Calculated properties

r²SCAN predicts that trigonal Zr₂HfC₃ (P3̄m1, No. 164) has a modulus of rigidity of 179 GPa and an E of 428 GPa. r²SCAN gives orthorhombic Nb₂HfB₄ (Immm, No. 71) a modulus of rigidity of 225 GPa and an E of 527 GPa. r²SCAN predicts that orthorhombic Sn₂PdYb (Cmcm, No. 63) has a modulus of rigidity of 28 GPa and an E of 73.5 GPa. r²SCAN+rVV10 gives rhombohedral CaLi₄Sb₂ (R3̄m, No. 166) a modulus of rigidity of 30 GPa and an E of 69 GPa. r²SCAN predicts that orthorhombic In₄Nd₃Li₂ (Amm2, No. 38) has a modulus of rigidity of 28 GPa and an E of 71 GPa. r²SCAN+rVV10 predicts that AgCd2InS4 (Cm) has a modulus of rigidity of 14 GPa and an E of 40 GPa. r²SCAN+rVV10 predicts that monoclinic CaSbS₂Br (C2/m, No. 12) has a modulus of rigidity of 20 GPa and an E of 49 GPa. r²SCAN+rVV10 gives 1T-PtS2 (P-3m1) a modulus of rigidity of 35 GPa and an E of 86 GPa. r²SCAN predicts that orthorhombic Au₅Ag₃ (Cmmm, No. 65) has a modulus of rigidity of 25 GPa and an E of 71 GPa. r²SCAN predicts that rhombohedral Fe₃MnSi₄ (R3, No. 146) has a modulus of rigidity of 115 GPa and an E of 292 GPa. r²SCAN gives tetragonal Fe₄NbTi₅ (P4/mmm, No. 123) a modulus of rigidity of 92 GPa and an E of 238 GPa. r²SCAN+rVV10 predicts that tetragonal Mg₂SeS (P4̄m2, No. 115) has a modulus of rigidity of 19 GPa and an E of 51 GPa. r²SCAN predicts that B4 ZnO has a modulus of rigidity of 42 GPa and an E of 115 GPa. In the lab, ZnO (P63mc) shows a shear modulus of 45 GPa (hexagonal, 293 K, polycrystal average from single-crystal data) and a Young's modulus of 120 GPa (303 K). r²SCAN+rVV10 gives trigonal Mo₂TeS₃ (P3m1, No. 156) a modulus of rigidity of 38 GPa and an E of 92 GPa. r²SCAN+rVV10 predicts that CNS2F5 (P-1) has a modulus of rigidity of 6 GPa and an E of 16 GPa. r²SCAN+rVV10 gives monoclinic BSe₂ (P2₁/c, No. 14) a modulus of rigidity of 10 GPa and an E of 25 GPa. r²SCAN+U predicts that orthorhombic MnK₂O₄ (Pnma, No. 62) has a modulus of rigidity of 14 GPa and an E of 36 GPa. r²SCAN+U predicts that triclinic Mo₂MgLa₄O₁₂ (P1̄, No. 2) has a modulus of rigidity of 53 GPa and an E of 137 GPa. r²SCAN predicts that cubic Pd₇Sc₄Ge₆ (Im3̄m, No. 229) has a modulus of rigidity of 54 GPa and an E of 143 GPa. r²SCAN predicts that cubic Fe₄MnTi (F4̄3m, No. 216) has a modulus of rigidity of 86 GPa and an E of 218 GPa. r²SCAN gives chalcopyrite SnCdAs₂ a modulus of rigidity of 26 GPa and an E of 67 GPa. As measured, it has a Young's modulus of 75 GPa. r²SCAN predicts that cubic ScY₃O₆ (Ia3̄, No. 206) has a modulus of rigidity of 69 GPa and an E of 181 GPa. LDA predicts that ZrNiSb (Pnma) has a modulus of rigidity of 65 GPa and an E of 171 GPa. r²SCAN gives Ti3MoGa2 (P-3m1) a modulus of rigidity of 79 GPa and an E of 201 GPa. r²SCAN predicts that YZnSn2 (P4/nmm) has a modulus of rigidity of 36 GPa and an E of 91 GPa. r²SCAN gives tetragonal CoSr₂N₂ (I4/mmm, No. 139) a modulus of rigidity of 42 GPa and an E of 106 GPa. r²SCAN gives rhombohedral RbSbF₆ (R3̄, No. 148) a modulus of rigidity of 10 GPa and an E of 25 GPa. r²SCAN gives GaNb3O9 (C2/c) a modulus of rigidity of 17 GPa and an E of 40 GPa. r²SCAN+rVV10 gives trigonal Ga₂SeS (P3̄m1, No. 164) a modulus of rigidity of 21 GPa and an E of 53 GPa. r²SCAN gives Ti8N5 (P-4m2) a modulus of rigidity of 105 GPa and an E of 271 GPa. r²SCAN gives Ti5Si2C3 (R-3m) a modulus of rigidity of 142 GPa and an E of 339 GPa. r²SCAN predicts that orthorhombic Al₃ZnNi₄ (Pmmm, No. 47) has a modulus of rigidity of 71 GPa and an E of 188 GPa.